At the r2SCAN+rVV10 level, wurtzite Al₀.₇₅Sc₀.₂₅N:Zn (12.5% of cation sites) with compensating N vacancies (4.17% of N sites) (unstressed, disorder represented by a single Al₃₀Sc₁₂Zn₆N₄₆ quasirandom cell) shows a longitudinal sound speed along c at open circuit of 8.25 km/s.

According to PBEsol, wurtzite GaN co-doped with Sr (12.5% of cation sites) and Hf (12.5% of cation sites) (unstressed, disorder represented by a single Ga₃₆Sr₆Hf₆N₄₈ quasirandom cell) (remark: not checked against measurements) has a longitudinal sound speed along c at open circuit of 6.23 km/s.

At the r2SCAN level, wurtzite AlN with Mg on 16.7% of the cation sites and Zr on 16.7% of the cation sites ((0001) film at +3% biaxial strain, one quasi-random Al32Mg8Zr8N48 cell) (remark: not checked against measurements) shows a longitudinal sound speed along c at open circuit of 8.22 km/s.

According to PBEsol, wurtzite AlN doped with 8.33% Lu on the cation sites ((0001) epitaxial film, +1% biaxial strain, alloy modeled by one Al₄₄Lu₄N₄₈ SQS) (remark: not checked against measurements) has a longitudinal sound speed along c at open circuit of 8.92 km/s.